GaAl4Sb2As3 (space group R3m) was studied in PET-OMat-S (machine-learned potential), where its K<sub>0</sub> equals 55 GPa.
Within DFT-PBEsol, LuInGa<sub>2</sub>N<sub>4</sub> (space group I-4, No. 82) is found to have a K<sub>0</sub> of 155 GPa.
Within DFT-PBEsol, YCu<sub>2</sub>Al<sub>3</sub> (space group P6/mmm, No. 191) is found to have a K<sub>0</sub> of 107 GPa.
In<sub>2</sub>AlAs<sub>2</sub>Sb (space group Imm2, No. 44) was studied in PET-OMat-S (machine-learned potential), where its K<sub>0</sub> equals 48 GPa.
Within PET-OMAD-S (machine-learned potential), ScHfN (space group P3m1, No. 156) is found to have a K<sub>0</sub> of 133 GPa.
Within MACE-MPA-0 (machine-learned potential), Ta<sub>4</sub>WRu (space group P4/mmm, No. 123) is found to have a K<sub>0</sub> of 286 GPa.
Sc3SbTe2 (space group Immm) was studied in DFT-PBEsol, where its K<sub>0</sub> equals 70 GPa.
K2Pb2Se3 (space group C2/m) was studied in DFT-PBEsol, where its K<sub>0</sub> equals 20 GPa.